PdPt3Te4 (C2/m)
functional: optB88-vdW
density of states within about 0.2 eV of the Fermi level: 0.547 states/eV per atom

Ni3In2Se2 (R-3m), at 16 GPa
functional: HSE06
density of states within about 0.2 eV of the Fermi level: 0.280 states/eV per atom

PtAl5 (P-3m1), in the NiAl5 lattice
functional: r²SCAN
density of states within about 0.2 eV of the Fermi level: 0.339 states/eV per atom

Ti3Cu2 (I4/mmm), at 8 gigapascals
functional: optPBE-vdW
density of states within about 0.2 eV of the Fermi level: 1.024 states/eV per atom

SnMoS4 (Cm), under biaxial strain of +3% in the (100) plane
functional: LDA
density of states within about 0.2 eV of the Fermi level: 0.380 states/eV per atom
energy relative to the unstrained cell: 14.99 meV/atom
mean in-plane stress, positive in tension: 3.933 GPa

W2IrNi (Pmmm)
functional: r²SCAN
density of states within about 0.2 eV of the Fermi level: 0.647 states/eV per atom
mean Fermi velocity: 3.890 10⁵ m/s
Drude plasma energy (mean over directions): 5.541 eV
resistivity times mean free path, ρλ (mean over directions): 9.579 10⁻¹⁶ Ω m²

Au3BiSe4 (C2/m), on the lattice of Ag3BiSe4
functional: HSE06
density of states within about 0.2 eV of the Fermi level: 0.141 states/eV per atom

Ta4FeCo (I422), +1.5% shear, axes [110] and [001]
functional: r²SCAN
density of states within about 0.2 eV of the Fermi level: 0.943 states/eV per atom
energy relative to the unstrained cell: 0.708 meV/atom
shear stress: 0.999 GPa

LiZrBi (P4/nmm), on the lattice of ScZrBi
functional: N12
density of states within about 0.2 eV of the Fermi level: 1.112 states/eV per atom

ZrPt2S2Se4 (P3m1)
functional: HSE06+D3(BJ)
density of states within about 0.2 eV of the Fermi level: 0.102 states/eV per atom

Cu3AsSe4 (I-42m), -0.8% [001] uniaxial strain
functional: PBEsol+SOC
density of states within about 0.2 eV of the Fermi level: 0.302 states/eV per atom

Sc3NiCu2 (Cmmm), under biaxial strain of +3% in the (001) plane
functional: AM05
density of states within about 0.2 eV of the Fermi level: 0.745 states/eV per atom

TaGe2 (I4/mmm)
functional: r2SCAN+SOC
density of states within about 0.2 eV of the Fermi level: 0.251 states/eV per atom
mean Fermi velocity: 8.340 10⁵ m/s

TiV2MoN4 (P3m1)
functional: BLYP
density of states within about 0.2 eV of the Fermi level: 0.543 states/eV per atom

LuSc2InN (P4/mmm)
functional: PBEsol
density of states within about 0.2 eV of the Fermi level: 0.438 states/eV per atom
shear modulus (Hill average): 85.18 GPa
Young's modulus (Hill average): 203.5 GPa
elastic constant C11: 221.9 GPa
elastic constant C12: 61.90 GPa
elastic constant C13: 47.91 GPa

WReS3Te (P3m1), +2.25% shear, axes [0001] and [1-100]
functional: BEEF-vdW
density of states within about 0.2 eV of the Fermi level: 0.385 states/eV per atom
energy relative to the unstrained cell: 0.163 meV/atom
shear stress: 0.104 GPa

LaZnAl (C2/m)
functional: r²SCAN
density of states within about 0.2 eV of the Fermi level: 0.670 states/eV per atom
resistivity times mean free path, ρλ (mean over directions): 18.75 10⁻¹⁶ Ω m²

CrPd3 (Pm-3m), on the lattice of CrRh3
functional: r²SCAN
density of states within about 0.2 eV of the Fermi level: 1.218 states/eV per atom
mean Fermi velocity: 2.794 10⁵ m/s
spin polarisation near the Fermi level: 52.04 %
largest spin moment on one atom: 3.181 μB

TiRh2Al3 (Pm)
functional: r²SCAN
density of states within about 0.2 eV of the Fermi level: 0.462 states/eV per atom
Drude plasma energy (mean over directions): 3.111 eV
resistivity times mean free path, ρλ (mean over directions): 18.64 10⁻¹⁶ Ω m²

Ag2Cu3In (P-62m)
functional: AM05
density of states within about 0.2 eV of the Fermi level: 0.297 states/eV per atom

Mn4InAl (Cmmm)
functional: optB88-vdW
density of states within about 0.2 eV of the Fermi level: 1.002 states/eV per atom

Ru3Zn (P-6m2), under biaxial strain of -1% in the (10-10) plane
functional: SCAN+rVV10
density of states within about 0.2 eV of the Fermi level: 0.512 states/eV per atom
mean Fermi velocity: 5.424 10⁵ m/s

Pt2Se3Te (P3m1)
functional: r2SCAN+rVV10
density of states within about 0.2 eV of the Fermi level: 0.260 states/eV per atom

HfV4W (F-43m)
functional: HSE06
density of states within about 0.2 eV of the Fermi level: 1.200 states/eV per atom
elastic constant C11: 142.5 GPa
elastic constant C12: 243.6 GPa
elastic constant C44: 28.79 GPa